First-principles data

Crystal & System & Theory & Remark & Result \\
\hline
H-terminated Si$_{0.5}$Ge$_{0.5}$(100)-(2×1) with one H per dimer atom & etch step (*Ge)(*GeH)(*Si)SiF + HF(g) + H2O(g) → (*GeH)(*Si)SiF2 + *GeH + H2O(g) (HF breaking the Si-Ge back bond, with H2O as the proton's relay), central Si, starting bonds to F/Si/Ge/Ge = 1.61/2.36/2.39/2.46 Å, dissociation of the 2.39 Å bond, 1.22 nm² per cell & HSE06-D3(BJ)//r²SCAN+rVV10 & r2SCAN+rVV10 missed its lab check on barriers; a higher saddle may lie on the way; one random arrangement of the alloy; the saddle covers only a later part of the step; the saddle covers only part of the step & reverse barrier (from the adsorbed products) 1.24 eV \\
fluorinated rutile GeO2(110), with 5.6 terminal F and 5.6 bridging F per nm² & etch step *GeF2 + HCl(g) → *GeF2-Cl + H (on 1 O) (HCl splitting its H-Cl bond), at a site with one Ge that starts bonded to O at 1.84, O at 1.84, O at 1.86, O at 1.86, F at 1.92 and F at 1.92 Å, 1.07 nm² cell & rev-vdW-DF2//r²SCAN+rVV10 & not checked against measurements; other bonds change too; sensitive to the slab's thickness; the product isn't quite the equation's & reverse barrier 0.11 eV \\
Si(111), with one CH3 on each top Si atom & etch step (*Si)3Si(CH3) + H2O(g) + H2O(g) → (*Si)2Si(CH3)(OH) + *SiH + H2O(g) (H2O breaking the Si-Si back bond, with a second H2O as the proton's relay), 1.15 nm² cell & rev-vdW-DF2//r²SCAN+rVV10 & r2SCAN+rVV10 missed its lab check on barriers; a higher saddle may lie on the way; the saddle covers only a later part of the step; the saddle covers only part of the step & reverse barrier (from the adsorbed products) 2.49 eV \\
clean Cu(111) surface & etch step CCl4(g) → CCl3 (on 3 Cu) + Cl (on 3 Cu), where the CCl3 is held only through its Cl, with no bond from its C to the surface (CCl4 breaking its C-Cl bond), surface area of 0.88 nm² per cell & RPBE//r²SCAN+rVV10 & not checked against measurements; a far lower form of the product probably exists & reverse barrier 0.54 eV \\
an O vacancy near the interface of amorphous HfO2 on amorphous In3GaZn2O8 & 1.4 Å into the amorphous HfO2 from interface 2, total charge +2, reaction: H in the O vacancy + H on a nearby anion → the vacancy + H2 & HISS & one path at one site in one model; the H2 is bound to the site; an end point may not be fully relaxed; may include a change elsewhere in the stack; not checked against measurements & reverse barrier 0.34 eV \\
a-SiO$_2$/a-InGaZnO$_4$ interface with a nearby oxygen vacancy & 6.4 Å into the amorphous InGaZnO4 from interface 1, total charge +2, reaction: H in the O vacancy + H on a nearby anion → the vacancy + H2 & DFT-HSE06 & one path at one site in one model; not checked against measurements & reverse barrier 0.41 eV \\
a Si dangling bond (backed by two Si and one O) near the interface of SiO2 on Si0.75Ge0.25(001) strained to Si & 0.7 Å into the Si0.75Ge0.25 from interface 2, total charge 0, reaction: Si-H + HF → Si-F + H2 & RPBE & one path at one site in one model; an end point may not be fully relaxed; the products have a lower arrangement; not checked against measurements & reverse barrier 1.29 eV; reaction energy (final less initial state) -0.08 eV \\
bare (100)-oriented MgO substrate & etch step *MgF + HF(g) → *MgF-F + H (on 1 O) (HF splitting its H-F bond; once the site has reacted with 1 HF), simulation cell of 1.41 nm² & RPBE//r²SCAN+rVV10 & not checked against measurements; a lower path may exist; the product isn't quite the equation's; the saddle may be that of another motion & reverse barrier (from the adsorbed state) 0.46 eV \\